Computed values

Compound, Space group, Method, Remark, Alloy formation enthalpy from the R-3m parent compounds SnSe2 and ZrSe2 [meV/atom]
ZrSn3Se8, R-3m, HISS, doubtful: it includes the strain energy of another functional's geometry, 46.64